HSE06 hybrid DFT run on InAl3As4 (P-43m), P on Al's site, an ordered alloy finished: minimum P–As interatomic distance in charge state +2 = 2.38 Å, distance of the P atom from the lattice site, charge +2 = 0.02 Å, minimum P–As interatomic distance in charge state -1 = 2.36 Å, distance of the P atom from the lattice site, charge -1 = 1.20 Å, minimum P–As interatomic distance in charge state -2 = 2.35 Å, distance of the P atom from the lattice site, charge -2 = 1.07 Å